First-principles data

Rb2BeF4 [Pnma, No. 62] by r2SCAN → single-crystal elastic constant C44 15.7 GPa, single-crystal elastic constant C55 18.8 GPa, single-crystal elastic constant C66 18.3 GPa
La2ScInO6 [P21/c, No. 14] by r2SCAN → single-crystal elastic constant C11 269 GPa, single-crystal elastic constant C12 126 GPa, single-crystal elastic constant C13 116 GPa, single-crystal elastic constant C22 251 GPa, single-crystal elastic constant C23 112 GPa, single-crystal elastic constant C33 243 GPa
Zr6C5 [C2/m] by r2SCAN → single-crystal elastic constant C46 9.3 GPa
SrLa2RhO6 [P21/c, No. 14] by r2SCAN → single-crystal elastic constant C46 -10.3 GPa
FeIrPt6 [I4/mmm, No. 139] by r2SCAN → single-crystal elastic constant C11 381 GPa, single-crystal elastic constant C12 231 GPa, single-crystal elastic constant C13 206 GPa, single-crystal elastic constant C33 379 GPa, single-crystal elastic constant C44 113 GPa, single-crystal elastic constant C66 155 GPa
Sr3PdSn3 [C2/m, No. 12] by r2SCAN → single-crystal elastic constant C44 31.1 GPa, single-crystal elastic constant C55 24.9 GPa, single-crystal elastic constant C66 20.8 GPa, single-crystal elastic constant C15 -3.1 GPa, single-crystal elastic constant C25 4.6 GPa, single-crystal elastic constant C35 -1.3 GPa
NbVB4 [P6/mmm] by r2SCAN → single-crystal elastic constant C11 660 GPa, single-crystal elastic constant C12 117 GPa, single-crystal elastic constant C13 162 GPa, single-crystal elastic constant C33 470 GPa, single-crystal elastic constant C44 232 GPa
Sc3PtGa2AlGe2 [Amm2] by r2SCAN → single-crystal elastic constant C44 48.4 GPa, single-crystal elastic constant C55 87.8 GPa, single-crystal elastic constant C66 78.0 GPa
SrPt2Al [R-3m, No. 166] by r2SCAN → single-crystal elastic constant C11 202 GPa, single-crystal elastic constant C12 76.3 GPa, single-crystal elastic constant C13 75.9 GPa, single-crystal elastic constant C33 216 GPa, single-crystal elastic constant C44 43.5 GPa, single-crystal elastic constant C14 1.0 GPa
MgZrRhIn [F-43m, No. 216] by r2SCAN → single-crystal elastic constant C11 154 GPa, single-crystal elastic constant C12 109 GPa, single-crystal elastic constant C44 83.6 GPa
GdSiO [R-3m] by r2SCAN → single-crystal elastic constant C11 207 GPa, single-crystal elastic constant C12 81.7 GPa, single-crystal elastic constant C13 53.2 GPa, single-crystal elastic constant C33 192 GPa, single-crystal elastic constant C44 67.5 GPa, single-crystal elastic constant C14 6.4 GPa
Co2Ni [Cmcm, No. 63] by r2SCAN → single-crystal elastic constant C44 112 GPa, single-crystal elastic constant C55 94.2 GPa, single-crystal elastic constant C66 80.6 GPa
Sc3RuGa3Si2 [P-62m] by r2SCAN → single-crystal elastic constant C11 193 GPa, single-crystal elastic constant C12 56.9 GPa, single-crystal elastic constant C13 82.7 GPa, single-crystal elastic constant C33 213 GPa, single-crystal elastic constant C44 91.9 GPa
AlTiV2O6 [R3, No. 146] by r2SCAN+U → single-crystal elastic constant C15 14.7 GPa
Fe2Ni5Pt4 [C2/m, No. 12] by r2SCAN → single-crystal elastic constant C44 107 GPa, single-crystal elastic constant C55 61.1 GPa, single-crystal elastic constant C66 107 GPa, single-crystal elastic constant C15 -10.1 GPa, single-crystal elastic constant C25 -2.5 GPa, single-crystal elastic constant C35 35.2 GPa
ordered Ta1.5Nb1.5Sb [Pmm2, No. 25] by r2SCAN → single-crystal elastic constant C11 348 GPa, single-crystal elastic constant C12 107 GPa, single-crystal elastic constant C13 108 GPa, single-crystal elastic constant C22 368 GPa, single-crystal elastic constant C23 103 GPa, single-crystal elastic constant C33 359 GPa